| crystal | space group | system | method | remark | result |
|---|---|---|---|---|---|
| MoF2 on I-precovered Mo(110) (6.2 I/nm²) | - | slab area 1.12 × 10⁻¹⁴ cm² per cell | rev-vdW-DF2 | - | shortest Mo(adsorbate)–Mo(surface) bond length 2.57 Å; nearest surface Mo distance from adsorbate F 2.11 Å; maximum Mo-F bond length within the adsorbate 2.09 Å |
| Al(N(CH3)2)(Cp)* decomposition to Al(Cp)* and N(CH3)2* on IrAl(110) (Al/Ir-terminated) | - | - | harmonic transition-state theory on rev-vdW-DF2 | this method missed its lab check on barriers; the barrier may be far too high, as the path may not begin at the reactant's lowest pose | lg(k_fwd/s⁻¹) at 200 °C 0.6; lg(k_fwd/s⁻¹) at 300 °C 2.8; lg(k_fwd/s⁻¹) at 400 °C 4.5; log10 of the reverse reaction rate per site in s⁻¹ at unit coverages and 300 °C 6.5 |
| Si(100)-(2×1), with one OH and one H on each dimer, and every OH on the same side of the row | - | F atom (in C2HF3O2; bonded to C; one of 3 alike) of reacted CF3COOH (inserted into a surface Si-Si bond), coverage 0.85 per nm² | PBEsol ΔSCF on r2SCAN+rVV10 geometries | other products may be lower | fluorine 1s ionisation energy referred to the adsorbate-free surface's vacuum level after calibration against a single measured line 692.54 eV |
| ruthenium monoaluminide | Pm-3m | unsupported (100) film with a thickness of 0.75 nm, made, 5 atomic layers thick, Al-terminated top and bottom, top side covered with 5.6 ordered Cl adatoms per nm² | RPBE on rescaled r2SCAN geometries | not checked against measurements | [E(slab + n Cl) − E(slab) − (n/2) E(Cl2)]/n without ZPE -2.33 eV |
| interstitial H in the Ir(111) subsurface | - | 10.3 H/nm² adlayer (6 per cell), weakest-bound atom placed in its most stable position 2.15 to 4.3 Å beneath the surface, all others adsorbed | BEEF-vdW on rescaled rev-vdW-DF2 geometries | the same calculation in rev-vdW-DF2 missed its lab check on pure metals | energy with respect to surface-adsorbed H 1.36 eV |
| B- and P-doped silica glass with B:P:Si = 3:2:14 (simulated as Si28B6P4O75) | - | reaction P=O + HF → P(F)-OH of one molecule with one P=O bond, at one 1.45 Å bond picked as typical, with the attacked P bonded to O at 1.45, O at 1.57, O at 1.57 and O at 1.58 Å, and the double bond's O to P at 1.45 Å, the 1st of 2 such | PBE0-D3(BJ) on r2SCAN+rVV10 geometries | barely checked against measurements; the glass is a bond-switching model; probably about 0.2 eV too low, to judge by coupled cluster on molecules | TS energy (relative to the isolated molecule and bare glass) 0.46 eV; activation barrier ΔE‡ referenced to the molecule's most stable precursor state at the bond 1.06 eV |
| the 180° domain wall on (010) in polar orthorhombic (Pca21) ZrO2 | - | with the tetragonal pattern reversed and the polar layers in register, which is locally Pbca, at +2% biaxial strain across the polar axis | r2SCAN+rVV10 | not checked against measurements | domain wall formation energy per unit area 25.7 mJ/m²; barrier for rigid one-step wall motion, O staying in its cation tetrahedron 566.0 mJ/m²; critical field for rigid domain-wall motion at 0 K with oxygen remaining in its cation tetrahedron 37 MV/cm; polarization jump across the domain wall, O kept within its cation tetrahedron 91.0 μC/cm²; wall-normal expansion -4 pm |
| gaseous Ru(CO)3(OH2) | - | name: aquatricarbonylruthenium | ωB97M-V without VV10//ωB97X-D3(BJ) | - | μ_tot 5.64 D |
| non-crystalline InGaZnO4 | - | O atom (bonded to 1 In, 1 Ga and 1 Zn; 3.45 Å from the defect) at interstitial H (charge -1; as a hydroxyl; nearest metals Ga at 2.5 Å, Ga at 2.5 Å, Ga at 2.8 Å, Ga at 2.9 Å and In at 3.0 Å) | HSE06 on r2SCAN geometries | such values missed their lab check; a learned potential made the glass; metals trap two of the electrons, and in HSE06 such forms are almost never as stable as charge +1; includes a lasting rearrangement of the glass | ¹⁷O quadrupolar coupling constant C_Q 5.40 MHz |
| amorphous In-Ga-Zn oxide (In:Ga:Zn = 4:1:1) | - | O atom (bonded to 3 In and 1 Zn; 2.60 Å from the defect) at interstitial H (charge -1; as H on metal; nearest metals In at 1.8 Å, In at 2.1 Å, Zn at 2.2 Å, Zn at 2.8 Å and Ga at 3.0 Å) | r²SCAN | such values missed their lab check; a learned potential made the glass; the structure isn't a minimum in HSE06; usually not the lowest form at this charge | ¹⁷O quadrupolar coupling constant C_Q -3.62 MHz; asymmetry ηQ of the quadrupole coupling tensor 0.59 |
| an isolated pair of neutral Se and Sb atoms | - | lowest electronic state found, spin-unrestricted | scalar-relativistic ωB97M-V | unlike r2SCAN's | Nα − Nβ at R = 0.45 Å 3; Nα − Nβ at R = 0.6 Å 1; Nα − Nβ at R = 0.7 Å 1 |
| gas-phase dissociative ionization e⁻ + InMe2(dmp) → InMe(dmp)⁺ + CH3 + 2 e⁻ | - | dmp: 3-dimethylaminopropyl | ωB97M-V//ωB97X-D3(BJ) | not checked against measurements | 0 K thermochemical limit for the reaction 7.75 eV |
| substitutional Hf on an In site near the amorphous HfO2/amorphous In2O3 interface | - | depth in a-In2O3 = 3.0 Å, relative to interface 1 | TASK | one site in one model; a metastable level in HSE06; the glass itself may hold the carrier; includes a wider rearrangement of the stack; the same calculation in HSE06 missed its lab check | Et − Ev (+3/+2), a-In2O3 0.86 eV |
| bare Pnma-NiSi(010) (shortest cell edge along b) | - | N atom (bonded to C and N, and to Si of the surface) of intact adsorbed benzotriazole, at a coverage of 0.89/nm² | r2SCAN+rVV10 | the thin slab distorts; the surface is metastable, as it has a lower form | bond distance R(N–C) 1.40 Å; d(N–N) 1.42 Å; N–Si(surf) bond length 1.80 Å; height z (z = 0 at the top heavy atom of the adsorbate-free surface) 1.6 Å |
| a-In-Ga-Zn-O (In:Ga:Zn = 4:2:3) containing an H_i defect | - | 168-atom model no. 4 | r2SCAN + transition-state theory | a learned potential made the glass; the activation energy is too high, to judge by measurements | activation energy Ea for diffusion of the defect with charge +1 between 100 and 400 °C 1.55 eV; log D0 (base 10, D0 in cm²/s) from the Arrhenius relation D = D0 exp(-Ea/kT), q = +1, 100 to 400 °C -0.5 |
| amorphous In-Ga-Zn oxide (In:Ga:Zn = 1:1:2) | - | Zn atom (bonded to 4 O; 2.10 Å from the defect) at an O vacancy (charge 0; the missing O was bonded to 2 Ga and 1 Zn; nearest metals Ga at 1.4 Å, Ga at 1.4 Å, Zn at 2.1 Å, In at 3.1 Å and Zn at 3.2 Å) | r²SCAN | such values missed their lab check; a learned potential made the glass | ⁶⁷Zn quadrupolar coupling constant C_Q 15.1 MHz; asymmetry ηQ of the quadrupole coupling tensor 0.34 |
| amorphous SiO2 with one OH group to six Si (modelled as Si36O75H6) | - | reaction Si-O + H2 → Si-H + H-O of one molecule with one Si-O bond, at one 1.62 Å bond picked as typical, with the attacked Si bonded to 4 O, and the leaving O to 2 Si at an angle of 131° to the bond | r2SCAN on r2SCAN+rVV10 geometries | not checked against measurements; the glass is a bond-switching model | energy of the molecular precursor state relative to the gas-phase molecule plus the empty glass 0.53 eV |
| gaseous MoCl(NH2) | - | name: amidochloromolybdenum | PBE0-D3(BJ)//ωB97X-D3(BJ) | not checked against measurements; a ground state's spin is unsure | adiabatic electron affinity 1.14 eV; vertical electron detachment energy of the anion 1.63 eV |
| amorphous mixed oxide of indium, gallium and zinc in the atomic proportions 1:3:6 | - | Zn atom (bonded to 4 O; 2.59 Å from the defect) at interstitial H (charge -1; as a hydroxyl; nearest metals Ga at 2.3 Å, Zn at 2.4 Å, Zn at 2.5 Å, Zn at 2.6 Å and Zn at 2.6 Å) | r²SCAN | such values missed their lab check; a learned potential made the glass; metals trap two of the electrons, and in HSE06 such forms are almost never as stable as charge +1; includes a lasting rearrangement of the glass | ⁶⁷Zn quadrupolar coupling constant C_Q 21.0 MHz; asymmetry ηQ of the quadrupole coupling tensor 0.56 |
| a-In-Zn-O (cation ratio In:Zn = 2:1) | - | O atom (neighbours In at 2.09 Å (which has 4 O), In at 2.15 Å (6 O), In at 2.16 Å (3 O); 2.3 Å from the defect) at an O vacancy (charge 0; the missing O was bonded to 2 In and 2 Zn; nearest metals In at 1.7 Å, Zn at 2.2 Å, In at 2.4 Å, Zn at 2.6 Å and Zn at 3.3 Å) | HSE06 ΔSCF on r2SCAN geometries | not checked against measurements; a learned potential made the glass | O 1s binding energy relative to the average for oxygen in the defect-free film -0.12 eV |
| 4H-carborundum | - | Cl-on-C substitution (Cl_C), Wyckoff site 2b, CN = 4 (Si), d_avg = 1.88 Å, elemental reservoirs | rev-vdW-DF2 with HSE06 band edges | not converged with the cell's size; an unsure finite-size correction; not checked against measurements | defect formation energy E^f for a mid-gap Fermi level 4.70 eV; defect charge state q (EF at midgap) 3 e |
| thermal atomic layer deposition of WSi2 from WCl5 followed by SiH3N(CH3)2 on the Si-terminated (112) surface of tetragonal WSi2 | - | doses: 10 Pa for 2 s then 100 Pa for 10 s, with 5 s purges | a mean-field microkinetic model on RPBE//rev-vdW-DF2 (worse than guessing on published processes) | this model missed its lab check; some by-products' volatility is assumed; saturation is unsure, as dense layers rebuild the surface; no growth of WSi2; that may be false, as this functional puts deposition too far uphill | net Si deposition per ALD cycle at 300 °C -0.096 atoms/nm²; net W deposition per ALD cycle at 300 °C -0.047 atoms/nm² |
| clean W(110) surface | - | reaction [C2H3O2]* + Zr(NMe2)4 → NMe2* + [C2H3O2]Zr(NMe2)3* (Zr(NMe2)4 = tetrakis(dimethylamido)zirconium) at a full inhibitor layer of acetic acid (bound by AcOH → C2H3O2* + ½ H2; 7.4 per nm²), 1.48 nm² of surface per supercell | optB88-vdW//r2SCAN+rVV10 | not checked against measurements; from a constrained structure, not a true saddle | ΔETS (vs. separated reactants) 6.79 eV; Ea from the adsorbed state 7.57 eV |
| clean Al(111) surface | - | C atom (in C2H5Zn; bonded to 3 H and C) of reacted ZnEt2 (split into C2H5Zn (on Al) and C2H5 (on Al)), at a coverage of 0.91/nm² | r2SCAN ΔSCF on r2SCAN+rVV10 geometries | not checked against measurements; other products may be lower; a charge-transfer final state, so the main line may lie higher | C 1s core-electron binding energy shift (ΔCEBE) from C bonded to 3 H and C in an isolated ZnEt2 molecule, with the adsorbate-free slab's work function added -1.76 eV; final-state (screening) part of the C 1s shift (relative to C bonded to 3 H and C in gaseous ZnEt2, after adding the adsorbate-free surface's work function) -1.80 eV |
| the gas-phase dissociative electron attachment e⁻ + BH3(AsH3) → BH2(AsH3)⁻ (rearranged) + H | - | - | B2GP-PLYP-D3(BJ)//ωB97X-D3(BJ) | not checked against measurements | 0 K thermochemical limit for the reaction 0.57 eV |
| monoclinic HfO2 | P21/c | substitutional technetium impurity at the hafnium site, net magnetization 1 μB (q = -2), 0 μB (q = -3) | HSE | one charge is never the lowest (negative U) | offset ΔQ of the potential energy curve minima for charge states -2 and -3 6.86 amu^½ Å; ΔR_max between charge states -2 and -3 0.81 Å |
| NH3OH⁺ dissolved in water | - | singlet, protonated at O on N and amine N; ligand, in any protonation state: hydroxylamine | B3LYP-D4/C-PCM with no outer waters | - | highest harmonic frequency 3694 cm⁻¹ |
| GaN(10-10), with one NH2 on each top Ga and one H on each top N | - | C atom (in C6H6N; bonded to N and 2 C) of the adsorbed product of the step NH2* + aniline → NHPh* + NH3, coverage 1.01 per nm² | PBEsol ΔSCF on r2SCAN+rVV10 geometries | its lab check passed, but had no case like this; the product may have lower forms | carbon 1s ionisation energy referred to the adsorbate-free surface's vacuum level after calibration against a single measured line 289.55 eV |
| rhombohedral (R3m) InGaZnO4 in which 6.25% of the Zn is replaced by Si ([Si] = 7.7×10²⁰ cm⁻³) | - | Ga and Zn on separate crystal planes, periodically arranged neutral dopants, cell fixed to the undoped r2SCAN one, site point group m, spin-orbit interaction omitted | LAK on r2SCAN geometries | the same calculation in HSE06 missed its lab check | calculated band gap change of the undoped host at the same electron concentration in a jellium background 0.020 eV; upward shift of the absorption onset energy (pristine host, same electron density, uniform neutralising background) 1.433 eV; Drude effective mass of the pure host with as many conduction electrons on a homogeneous positive background 0.496 mₑ; unscreened plasma energy ħω_p of the undoped host at the same electron density in jellium 2.06 eV |
| gaseous hexane | - | C atom (bonded to 3 H and C; one of 2 alike), molecule in vacuo | r2SCAN+rVV10 | - | bond distance R(C–H) 1.09 Å; d(C–C) 1.52 Å |
| yttrium-doped Hf0.5Zr0.5O2 in the polar Pca2_1 phase, Y on 12.5% of cation sites with compensating V_O on 3.12% of O sites | - | (111)-oriented film, ε = +2% (biaxial), one Hf14Zr14Y4O62 special quasirandom structure, monodomain, x1 along the long cell axis, x3 along P referenced to fluorite | r2SCAN+rVV10 | not checked against measurements; the polar phase is strongly distorted | C11 291 GPa; C22 371 GPa; C33 375 GPa; C23 121 GPa; C13 89 GPa; C12 113 GPa |
| the aqueous cleavage of the Si-O bond of SiF3-OSiF3 (a cluster model of SiO2) by HF | - | 3 further explicit waters, etchant at 1 mol/L, an alternative to the lowest path found, associative path | ωB97M-V/SMD//B3LYP-D4 | this method missed its lab check; rough, as a constrained structure stands in for a saddle | largest free energy barrier at 25 °C measured from the reactants or any preceding minimum 26.2 kJ/mol |